At the r²SCAN level, strontium peroxide (Cmcm) ([100] axis strained uniaxially by -1%) shows a calculated smallest direct gap of 3.354 eV.
At the HSE level, Ga2CS (I-42d) shows a calculated smallest direct gap of 2.528 eV.